Simulation summary

According to MS1, RbAuC2 (P42/mmc) has a volume of 28.0 Å3/atom.

At the HISS level, Al2B2P3As (P3m1) shows a computed direct band gap of 1.461 eV.